Simulation summary

compound & symmetry & case & functional & density of states within about 0.4 eV of the Fermi level [states/eV per atom] \\
\hline
Pb3Cd5S2Se2Te4 & Fmmm & - & MVS & 0.099 \\
alpha-Cr2Ti & - & point defect Y_Cr, substitution level 1/16 & r2SCAN+rVV10 & 0.755 \\